When a two-dimensional (2D) nanosheet of ordered Mo₀.₅W₀.₅Te₂ is calculated with PET-MAD-S 1.6 (machine-learned potential), the lowest optical phonon at the zone centre (negative if imaginary) is 65.09 cm⁻¹.

When AlCu in P4/mmm (+1% biaxial strain in the (110) plane) is calculated with DFT-PBEsol, the lowest optical phonon at the zone centre (negative if imaginary) is 228.8 cm⁻¹.

When GaBP₂ in P3m1, no. 156 is calculated with PET-MAD-S 1.6 (machine-learned potential), the lowest optical phonon at the zone centre (negative if imaginary) is 134.4 cm⁻¹.

We ran DFT-PBEsol on CsNSe in Amm2 and found that its lowest optical phonon at the zone centre (negative if imaginary) is 62.92 cm⁻¹.

When ordered Hf₀.₂₅Zr₀.₇₅O₂ in C2/m, no. 12 is calculated with DFT-PBE, the lowest optical phonon at the zone centre (negative if imaginary) is 88.38 cm⁻¹.

When Ga₄C₃ in R3̄m, no. 166 is calculated with PET-OMAD-S (machine-learned potential), the lowest optical phonon at the zone centre (negative if imaginary) is 89.74 cm⁻¹.

When AgCu2Sb in F-43m is calculated with DFT-r2SCAN, the lowest optical phonon at the zone centre (negative if imaginary) is 33.84 cm⁻¹.

We ran PET-OMAD-S (machine-learned potential) on GeBi₂SeTe₃ in Imm2, no. 44 and found that its lowest optical phonon at the zone centre (negative if imaginary) is -106.3 cm⁻¹.

We ran DFT (LDA) on MoSTe in R3m, no. 160 (+3% biaxial strain in the (0001) plane) and found that its lowest optical phonon at the zone centre (negative if imaginary) is 162.9 cm⁻¹.

We ran SevenNet-0 (machine-learned potential) on AgNiF4 in Cmmm and found that its lowest optical phonon at the zone centre (negative if imaginary) is 51.45 cm⁻¹.

We ran PBEsol+D3(BJ) on beta-LiAl in Fd-3m and found that its lowest optical phonon at the zone centre (negative if imaginary) is 291.9 cm⁻¹.

We ran revPBE on a two-dimensional (2D) nanosheet of MoSe₂ and found that its lowest optical phonon at the zone centre (negative if imaginary) is 160.4 cm⁻¹.